Computed values

The reaction Al(OH)2* + F* → Al vacancy + AlF(OH)2(g) at a top Al atom (originally bonded to 6 F) on α-AlF3(01-12) at its sixfold-coordinated site (simulation cell with a 1.92 nm² cross-section parallel to the surface) was studied in HSE06-D3(BJ)//r2SCAN+rVV10 (remark: not checked against measurements), where its E_des(etch product) equals 6.03 eV.
Within RPBE//r2SCAN+rVV10, the reaction Pd(OCH3)2* → Pd vacancy + Pd(OCH3)2(g) at a top Pd atom (originally bonded to 4 Cl) on α-PdCl2 (110) (simulation cell with a 1.55 nm² cross-section parallel to the surface) (remark: not checked against measurements) is found to have an E_des(etch product) of 2.00 eV.
The reaction Mn(N2H4)2* + 2 Cl* → Mn vacancy + MnCl2(N2H4)2(g) at a top Mn atom (originally bonded to 5 Cl) on (10-14)-oriented MnCl2 surface (simulation cell with a 1.58 nm² cross-section parallel to the surface) was studied in ωB97M-V//r2SCAN+rVV10 (remark: not checked against measurements), where its E_des(etch product) equals 3.35 eV.
The reaction Pb(C2H5)2* → Pb vacancy + Pb(C2H5)2(g) at a top Pb atom (originally bonded to 7 F) on β-PbF2(111) (1.35 nm² cell) was studied in r2SCAN+rVV10 (remark: not checked against measurements; a state may be metastable; includes a rearrangement of the surface; may include a rearrangement of the surface; the vacancy's form may be peculiar to r2SCAN+rVV10), where its E_des(etch product) equals 1.30 eV.
Within RPBE//r2SCAN+rVV10, the reaction La(NH2)2* + F* → La vacancy + LaF(NH2)2(g) at a top La atom (originally bonded to 9 F) on (0001)-oriented LaF3 surface (simulation cell with a 1.33 nm² cross-section parallel to the surface) (remark: not checked against measurements; a state may be metastable) is found to have an E_des(etch product) of 2.77 eV.
The reaction Sn(HCOO)4* → Sn vacancy + Sn(HCOO)4(g) at a top Sn atom (originally bonded to 5 O and 1 F) on fluorinated (110) face of rutile-phase SnO2 carrying 9.3 fluorine atoms per square nanometer (simulation cell with a 1.29 nm² cross-section parallel to the surface) was studied in r2SCAN+rVV10 (remark: not checked against measurements; a state may be metastable; sensitive to the slab's thickness), where its E_des(etch product) equals 2.82 eV.
Within r2SCAN+rVV10, the reaction La(acnac)* + 2 Cl* → La vacancy + LaCl2(acnac)(g) (acnac = 4-iminopent-2-en-2-olate) at a top La atom (originally bonded to 8 Cl) on (10-10)-oriented LaCl3 surface (simulation cell with a 1.96 nm² cross-section parallel to the surface) (remark: not checked against measurements) is found to have an E_des(etch product) of 4.67 eV.
Within r2SCAN+rVV10, the reaction Cr(acac)2* + F* → Cr vacancy + CrF(acac)2(g) at a top Cr atom (originally bonded to 5 F) on CrF3(01-12) slab at its fivefold-coordinated site (simulation cell with a 1.27 nm² cross-section parallel to the surface) (remark: not checked against measurements; a state may be metastable; crowded by its periodic images; includes a rearrangement of the surface) is found to have an E_des(etch product) of 6.68 eV.
The reaction Cu(py)2* + Br* → Cu vacancy + CuBr(py)2(g) (py = pyridine) at a top Cu atom (originally bonded to 3 Br) on CuBr(110) (1.78 nm² cell) was studied in rev-vdW-DF2//r2SCAN+rVV10 (remark: not checked against measurements; the whole slab distorted, so it may not be the real surface), where its E_des(etch product) equals 1.85 eV.
Within RPBE//r2SCAN+rVV10, the reaction AlCl3(TMEDA)* + 3 H* (on O) → Al vacancy holding 3 H + AlCl3(TMEDA)(g) (TMEDA = tetramethylethylenediamine) at a top Al atom (originally bonded to 3 O) on clean (0001) facet of α-Al2O3 (simulation cell with a 1.37 nm² cross-section parallel to the surface) (remark: not checked against measurements; a state may be metastable) is found to have an E_des(etch product) of 1.49 eV.
The reaction Fe(HCOO)3* + 3 H* (on O) → Fe vacancy holding 3 H + Fe(HCOO)3(g) at a top Fe atom (originally bonded to 5 O) on clean (01-12) facet of α-Fe2O3 (simulation cell with a 1.35 nm² cross-section parallel to the surface) was studied in RPBE//r2SCAN+rVV10 (remark: not checked against measurements; a state may be metastable; the last uptake includes an O atom's return to its site), where its E_des(etch product) equals 1.59 eV.
Within ωB97M-V//r2SCAN+rVV10, the reaction Ag(PMe3)* + Cl* → Ag vacancy + AgCl(PMe3)(g) at a top Ag atom (originally bonded to 4 Cl) on (100)-oriented AgCl surface (simulation cell with a 1.81 nm² cross-section parallel to the surface) (remark: not checked against measurements; the whole slab distorted, so it may not be the real surface) is found to have an E_des(etch product) of 2.66 eV.
Within rev-vdW-DF2//r2SCAN+rVV10, the reaction Sc(dmae)3* → Sc vacancy + Sc(dmae)3(g) (dmae = 2-dimethylaminoethoxide) at a top Sc atom (originally bonded to 5 F) on ScF3(100) slab at its fivefold-coordinated site (simulation cell with a 1.62 nm² cross-section parallel to the surface) (remark: not checked against measurements; crowded by its periodic images; includes a rearrangement of the surface; the vacancy's form may be peculiar to r2SCAN+rVV10) is found to have an E_des(etch product) of 6.20 eV.
Within HSE06-D3(BJ)//r2SCAN+rVV10, the reaction Hf(NH3)2* + 4 F* → Hf vacancy + HfF4(NH3)2(g) at a top Hf atom (originally bonded to 6 F; already out on the surface, 6.3 Å from its lattice site) on fluorinated monoclinic HfO2(-111), with 18.3 F per nm² (in a rebuilt form of the surface, 1.31 nm² cell) (remark: not checked against measurements; the surface has many rebuilt forms, and lower ones may exist; the surface is metastable, as it has a lower form) is found to have an E_des(etch product) of 3.52 eV.
Within rev-vdW-DF2//r2SCAN+rVV10, the reaction Ni(NMe3)* + 2 Cl* → NiCl2(NMe3)(g) at the added Ni atom (originally bonded to 4 Cl) on NiCl2(10-14) plus one NiCl2 unit (simulation cell with a 1.44 nm² cross-section parallel to the surface) (remark: not checked against measurements) is found to have an E_des(etch product) of 1.70 eV.
The reaction NiCl2(NH3)2* + 2 H* (on O) → Ni vacancy holding 2 H + NiCl2(NH3)2(g) at a top Ni atom (originally bonded to 5 O) on bare NiO(100) (1.38 nm² cell) was studied in RPBE//r2SCAN+rVV10 (remark: not checked against measurements; another spin state is close in energy), where its E_des(etch product) equals 0.05 eV.
Within r2SCAN+rVV10, the reaction Zr(NH3)2* + 4 F* → Zr vacancy + ZrF4(NH3)2(g) at a top Zr atom (originally bonded to 6 F) on β-ZrF4(-111) slab (simulation cell with a 1.80 nm² cross-section parallel to the surface) (remark: not checked against measurements; a state may be metastable) is found to have an E_des(etch product) of 3.10 eV.
The reaction Ti(HCOO)2* + 2 F* → Ti vacancy + TiF2(HCOO)2(g) at a top Ti atom (originally bonded to 4 O and 2 F) on (101) facet of anatase TiO2, fluorinated with 10.3 F per nm² (simulation cell with a 1.16 nm² cross-section parallel to the surface) was studied in RPBE//r2SCAN+rVV10 (remark: not checked against measurements), where its E_des(etch product) equals 0.76 eV.
Within rev-vdW-DF2//r2SCAN+rVV10, the reaction Ga(OCH3)* + 2 F* → Ga vacancy + GaF2(OCH3)(g) at a top Ga atom (originally bonded to 6 F) on GaF3 (01-12) facet at its site of sixfold coordination (simulation cell with a 2.01 nm² cross-section parallel to the surface) (remark: not checked against measurements; a state may be metastable) is found to have an E_des(etch product) of 4.07 eV.
Within RPBE//r2SCAN+rVV10, the reaction Li(NH2)* → Li vacancy + Li(NH2)(g) at a top Li atom (originally bonded to 5 F) on (100)-oriented LiF surface (simulation cell with a 1.18 nm² cross-section parallel to the surface) (remark: not checked against measurements) is found to have an E_des(etch product) of 2.48 eV.
Within ωB97M-V//r2SCAN+rVV10, the reaction YCl3(N2H4)2* + 3 H* (on O) → Y vacancy holding 3 H + YCl3(N2H4)2(g) at a top Y atom (originally bonded to 5 O) on pristine bixbyite Y2O3(111) surface (simulation cell with a 1.94 nm² cross-section parallel to the surface) (remark: not checked against measurements; a state may be metastable) is found to have an E_des(etch product) of 6.73 eV.
Within RPBE//r2SCAN+rVV10, the reaction Sr(HCOO)* + F* → Sr vacancy + SrF(HCOO)(g) at a top Sr atom (originally bonded to 7 F) on (111)-oriented SrF2 surface (simulation cell with a 1.29 nm² cross-section parallel to the surface) (remark: not checked against measurements) is found to have an E_des(etch product) of 4.34 eV.
Within ωB97M-V//r2SCAN+rVV10, the reaction Mg(tfac)* + Cl* → Mg vacancy + MgCl(tfac)(g) (tfac = trifluoroacetylacetonate) at a top Mg atom (originally bonded to 5 Cl) on (10-14)-oriented MgCl2 surface (simulation cell with a 1.56 nm² cross-section parallel to the surface) (remark: not checked against measurements) is found to have an E_des(etch product) of 2.90 eV.
The reaction Hf(CF3COO)4* → Hf vacancy + Hf(CF3COO)4(g) at a top Hf atom (originally bonded to 4 O and 3 Cl) on chlorinated monoclinic HfO2(-111), with 9.2 Cl per nm² (1.31 nm² cell) was studied in rev-vdW-DF2//r2SCAN+rVV10 (remark: not checked against measurements; includes the strain of a crowded layer; may include a rearrangement of the surface), where its E_des(etch product) equals 2.66 eV.
The reaction Hf(NH2)3* + F* → Hf vacancy + HfF(NH2)3(g) at a top Hf atom (originally bonded to 6 F) on (100)-oriented HfF4 surface (simulation cell with a 1.52 nm² cross-section parallel to the surface) was studied in ωB97M-V//r2SCAN+rVV10 (remark: not checked against measurements), where its E_des(etch product) equals 4.80 eV.
Within RPBE//r2SCAN+rVV10, the reaction Cd(Me2amd)* + F* → Cd vacancy + CdF(Me2amd)(g) (Me2amd = N,N'-dimethylacetamidinate) at a top Cd atom (originally bonded to 7 F) on (111)-oriented CdF2 surface (simulation cell with a 1.50 nm² cross-section parallel to the surface) (remark: not checked against measurements; a state may be metastable) is found to have an E_des(etch product) of 1.38 eV.